{"formula": "Pt5NiSi3", "sg": "Amm2, no. 38", "xc": "LDA", "remark": "doubtful: it includes the strain energy of another functional's geometry", "E_f [eV/atom]": -0.6}
{"formula": "Fe7Pt", "sg": "Im-3m", "xc": "PBE", "remark": "doubtful: it includes the strain energy of another functional's geometry", "E_f [eV/atom]": 0.0}
{"formula": "α-Mg3Sb2", "xc": "vdW-DF-C09", "E_f [eV/atom]": -0.4, "experiment": "formation enthalpy -300 kJ/mol, or -0.6219 eV/atom (hexagonal, 298 K)"}
{"formula": "CoCu", "sg": "P-6m2, no. 187", "xc": "r²SCAN", "remark": "doubtful: it includes the strain energy of another functional's geometry", "E_f [eV/atom]": 0.1}